BeFHO (Ima2)
functional: r²SCAN
cell volume per atom: 10 Å3/atom